Ca₂BiI (Fd3̄m, No. 227), interstitial hydrogen atom | the study of a defect (r2SCAN, against HSE06's band edges) | defect's formation energy in mid-gap, under the growth that favours it: 0.96 eV | formation energy of interstitial H⁺ at the valence-band top, from H2 gas: 0.80 eV
NaGe₂N₃ (Cm, No. 8), interstitial hydrogen atom | r2SCAN, against HSE06's band edges | interstitial hydrogen's donor level below the conduction-band bottom: 0.49 eV | defect's acceptor level, above the valence-band top: 3.18 eV | defect's deepest level, from the nearer band edge: 0.49 eV
Ca₃Mg₃AlSi₂ (P6̄2m, No. 189), (112̄1) slab | RPBE | adsorption energy of H by RPBE: -0.68 eV
MgInF₃ (Pm3̄m, No. 221) | r2SCAN+rVV10 | formation energy: -2.99 eV per atom
BaMo₃P₃ (P6₃/m, No. 176) | DFT-PBE | net magnetic moment: 0.00 μB per atom
CsReRuP₂ (I4̄m2, No. 119), (001) slab | DFT-PBE | work function: 1.02 eV
TlPb₂O₂Br₃ (C2/m, No. 12) | r2SCAN+rVV10 | density: 7.45 g/cm³ | energy above competing phases: 18 meV/atom | cohesive energy: 3.33 eV/atom
LaTh₂Se₄ (Cmmm, No. 65) | DFT (r2SCAN) | net magnetic moment: 0.00 μB per atom